HSE06 on r²SCAN geometries run on melt-quenched amorphous InGaZnO4 (quench rate 3 K/ps), O atom (bonded to 2 Ga and 1 Zn; 3.47 Å from the defect) at an O vacancy (charge +2; the missing O was bonded to 1 Ga and 2 Zn; nearest metals Ga at 2.0 Å, Zn at 2.1 Å, Zn at 2.7 Å, Ga at 3.1 Å and Ga at 3.1 Å) (remark: such values missed their lab check; a learned potential made the glass; the structure isn't a minimum in HSE06; includes a lasting rearrangement of the glass) finished: ¹⁷O NMR quadrupolar coupling parameter C_Q = 4.99 MHz